Computed values

| Formula | Symmetry | System | Theory | Result |
|---|---|---|---|---|
| Cd2Zr3O8 | C2/m | +0.5% biaxial strain in the (010) plane | r2SCAN meta-GGA | strain-induced change in total energy 0.394 meV/atom; avg. in-plane stress (+ = tension) 1.123 GPa |
| scheelite zirconium orthogermanate | - | -1.5% biaxial strain in the (001) plane | PET-OMat-S (machine-learned potential) | strain-induced change in total energy 6.711 meV/atom; avg. in-plane stress (+ = tension) -6.760 GPa |
| ordered Si₀.₃Ge₀.₇ | I-4m2, #119 | +0.8% uniaxial strain along [100] | PET-OMAD-S (machine-learned potential) | strain-induced change in total energy 0.469 meV/atom; uniaxial normal stress (compression negative) 0.866 GPa |
| orthorhombic tridymite (silicon dioxide) | C222₁, #20 | -1% uniaxial strain along [100] | WC | strain-induced change in total energy 0.188 meV/atom; uniaxial normal stress (compression negative) -0.459 GPa |
| Ag1 Cd2 Ga1 Se4 | Cm, #8 | -1% biaxial strain in the (010) plane | SevenNet-0+D3(BJ) (machine-learned potential) | strain-induced change in total energy 0.846 meV/atom; avg. in-plane stress (+ = tension) -0.491 GPa |
| Sn4Si7C | Pm | +2% biaxial strain in the (010) plane, other dimensions held | PET-OMAD-S (machine-learned potential) | strain-induced change in total energy 8.968 meV/atom; avg. in-plane stress (+ = tension) 3.160 GPa |
| V3 W5 | Im-3m, #229 | +2.4% uniaxial strain along [111], other dimensions held | MACE-MPA-0 (machine-learned potential) | strain-induced change in total energy 10.62 meV/atom; uniaxial normal stress (compression negative) 9.049 GPa |
| FeCo8 | I4/mmm | +1% uniaxial strain along [110] | SevenNet-l3i5 (machine-learned potential) | strain-induced change in total energy 0.356 meV/atom; uniaxial normal stress (compression negative) 1.062 GPa |
| Fe3 Ni7 Pd1 Pt1 | Pmmm, #47 | +5.4% shear strain between [010] and [001] | EAM (force field) | strain-induced change in total energy 11.22 meV/atom; shear stress τ 5.736 GPa |
| Mg3CdF8 | Cmmm | +1.5% biaxial strain in the (100) plane | DFT-LDA | strain-induced change in total energy 3.723 meV/atom; avg. in-plane stress (+ = tension) 3.286 GPa |
| Fe1 Ni4 Pt1 | Cmmm, #65 | +3% biaxial strain in the (100) plane | SevenNet-0 (machine-learned potential) | strain-induced change in total energy 8.685 meV/atom; avg. in-plane stress (+ = tension) 3.580 GPa |
| Sc3CoIn | P63/mmc | -0.8% uniaxial strain along [1-100] | MACE-MPA-0 (machine-learned potential) | strain-induced change in total energy 0.324 meV/atom; uniaxial normal stress (compression negative) -0.633 GPa |